First-principles data

Task: estimate the r2SCAN+rVV10 with HSE06 band edges result for TiO2(110) (P4_2/mnm)/orthorhombic SrGa2Te4(010).
Answer: valence offset (film less substrate) -2.97 eV and conduction offset (film less substrate) -0.44 eV